Calculated properties

optB86b-vdW on r2SCAN geometries predicts that bismuth impurity atoms dissolved in cubic CZr in Fm-3m (rich limits set by the pure elements or spontaneous vacancies, ignoring other compounds) (remark: the same calculation in r2SCAN missed its lab check; this route is in doubt) has an equilibrium activation energy of diffusion by Zr vacancies, from its most stable site (Zr-rich) of 11.76 eV and an equilibrium activation energy of diffusion by Zr vacancies, from its most stable site (C-rich) of 9.14 eV.

optB86b-vdW on r2SCAN geometries gives iron impurity atoms dissolved in cubic NZr in Fm-3m (rich limits set by the pure elements or spontaneous vacancies, ignoring other compounds) (remark: the same calculation in r2SCAN missed its lab check) an equilibrium activation energy of diffusion by Zr vacancies, from its most stable site (Zr-rich) of 6.71 eV, an equilibrium activation energy of diffusion by N vacancies, from its most stable site (Zr-rich) of 2.74 eV, an equilibrium activation energy of diffusion by Zr vacancies, from its most stable site (N-rich) of 2.87 eV and an equilibrium activation energy of diffusion by N vacancies, from its most stable site (N-rich) of 10.18 eV.

RPBE on r2SCAN geometries gives gallium impurity atoms dissolved in hexagonal B2Zr in P6/mmm (rich limits set by the pure elements or spontaneous vacancies, ignoring other compounds) (remark: the same calculation in r2SCAN missed its lab check; may not be converged with the cell's size; this route is in doubt) an equilibrium activation energy of diffusion by Zr vacancies, from its most stable site (Zr-rich) of 12.71 eV and an equilibrium activation energy of diffusion by Zr vacancies, from its most stable site (B-rich) of 6.22 eV.